When barium iridium oxide (BaIrO₃) in P6₃cm is calculated with r²SCAN, the magnetic moment per atom is 0.0 Bohr magnetons per atom. In experiments on BaIrO3 (9R, C2/m), the saturation moment per atom is 0.006 μB (single crystal, weak ferromagnetism, approximate, below Tc).
When zirconium nickel germanide (ZrNiGe) in P-62m is calculated with r²SCAN, the magnetic moment per atom is 0.0 Bohr magnetons per atom.